{"compound": "Ga2Se2Te", "space_group": "R-3m", "method": "LDA", "elastic stiffness coefficient c33 [GPa]": 35.77, "elastic stiffness coefficient c44 [GPa]": 9.88}
{"compound": "ordered Cd0.5Hg0.5Te", "space_group": "R3m", "method": "PBE", "elastic stiffness coefficient c44 [GPa]": 11.28, "Poisson's ratio ν_H in the Hill approximation": 0.333, "v_L (polycrystal) [km s⁻¹]": 2.841, "transverse wave speed c_T in a polycrystalline solid [km s⁻¹]": 1.421, "elastic Debye temperature θ_D [K]": 142.9}